DFT results

* tetragonal LiCu₂P₂ in I4/mmm, #139: r2SCAN calculated bandgap 0.00 eV
* full-Heusler MnCo₂Al: PBEsol net spin moment 1.00 μB/atom; vs experiment: saturation moment per atom 1 μB
* hexagonal LiBeP in P6₃/mmc, #194: r2SCAN (remark: doubtful) c-axis phonon thermal conductivity κ_ph at room temperature 1.964 W/m-K
* tetragonal GeSi₃C₄ in P4̄m2, #115: HSE06 calculated bandgap 2.26 eV
* monoclinic La₂AgAuIn₂Ga₄ in C2, #5: r2SCAN mean atomic volume 22.2 Å³ per atom
* tetragonal PtAl₄Ge in P4/mmm, #123: WC density of states within about 0.2 eV of the Fermi energy 0.235 states/eV per atom
* rhombohedral ScZn₃GaO₆ in R3m, #160: MACE-MPA-0 (machine-learned potential) mean atomic volume 12.0 Å³ per atom
* NbSn2PtTe8 in P2/m: HSE06+D3(BJ) mean atomic volume 27.3 Å³ per atom